DFT results

amorphous oxide with a metal composition of In:Ga:Zn = 2:1:3, In atom (bonded to 5 O at 2.09 to 2.19 Å), undefected host, quenched structure no. 5 | r2SCAN with semicore states (remark: such values missed their lab check, which had only other elements; a learned potential made the glass) | QCC C_Q for In-115 323 MHz
O₃W in P2₁/c, monoclinic, Rh_W center | r2SCAN meta-GGA (remark: this charge state isn't settled) | Bader charge on Rh for defect charge state q = +3 1.98 e